Calculated properties

Compound	Space group	System	Functional	DOS within ~0.2 eV of EF [states/eV per atom]	Strain energy Es [meV per atom]	Uniaxial stress σ (positive in tension) [GPa]
HfZrTiN₃	Imm2	+1.5% [100] uniaxial strain	DFT (PBEsol)	0.375	2.929	5.691